Calculated properties

r²SCAN gives substitutional potassium (K_Si) in Si (remark: this charge state isn't settled) a distance from the K atom to its nearest neighbour, Si (charge +2) of 2.97 Å, a displacement of the K atom from the lattice site (charge +2) of 0.50 Å, a distance from the K atom to its nearest neighbour, Si (charge +1) of 2.99 Å and a displacement of the K atom from the lattice site (charge +1) of 0.76 Å.

r²SCAN gives carbon-site potassium (K_C) in 4H-SiC [P6_3mc, #186] (on the 2b site with 4 Si neighbours at a mean 1.88 Å) a distance from the K atom to its nearest neighbour, Si (charge +1) of 2.66 Å, a displacement of the K atom from the lattice site (charge +1) of 0.02 Å, a distance from the K atom to its nearest neighbour, Si (charge -1) of 2.70 Å, a displacement of the K atom from the lattice site (charge -1) of 0.05 Å, a distance from the K atom to its nearest neighbour, Si (charge -2) of 2.71 Å and a displacement of the K atom from the lattice site (charge -2) of 0.05 Å.

r²SCAN gives silicon-site potassium (K_Si) in GeSi3 [P-4m2, #115] (an ordered alloy, on the 2g site with 2 Si + 2 Ge neighbours at a mean 2.38 Å) a distance from the K atom to its nearest neighbour, Si (charge +1) of 2.93 Å, a displacement of the K atom from the lattice site (charge +1) of 1.06 Å, a distance from the K atom to its nearest neighbour, Si (charge 0) of 2.99 Å and a displacement of the K atom from the lattice site (charge 0) of 1.14 Å.